Computed values

When ordered In0.75Ga0.25As in #156 is calculated with PBEsol, the formation energy from the elements is -0.2 eV atom⁻¹.